First-principles data

hexagonal ZnTe (P63mc, hexagonal), (10-10) surface plane, 11.1 Å thick film by HSE06@PBE => ionization potential 5.61 eV [measured: ZnTe (F-43m): ionisation energy = 5.79 eV]
intermetallic Au3CuSn4 (C2/m, monoclinic), (100) surface plane, 5.4 Å thick film by revPBE+D3(BJ) => work function 4.41 eV
Nb4CN2 (I-4m2, tetragonal), (100) surface plane, 8.8 Å thick film by r2SCAN+SOC => density of states within about 0.2 eV of the Fermi level 0.493 states/eV per atom
intermetallic Ni3Fe, (111)-cut slab, roughly 10 Å in thickness, outermost Ni sites occupied by Pd by GGA-PBE => density of states within about 0.2 eV of the Fermi level 0.815 states/eV per atom, largest spin moment on one atom 3.021 μB
indium gallium arsenide (InGa2As3) (Imm2, orthorhombic) by LDA => volume 23.8 Å³ per atom
GeSiC2 (P-4m2, tetragonal), Bi_Ge, on 1 of 8 sublattice sites by AM05 (remark: doubtful: it includes the strain energy of another functional's geometry) => substitution energy 4.39 eV
Na2KAsO4 (I-42m, tetragonal), (100) surface plane, 5.7 Å thick film by GGA-PBEsol => electron affinity 2.50 eV
Nb2W2S5Te3 (Cm) by r2SCAN+D3(BJ) (remark: doubtful: it includes the strain energy of another functional's geometry) => energy of mixing from W4S5Te3 and Nb4S5Te3 in the Cm structure 11.97 meV/atom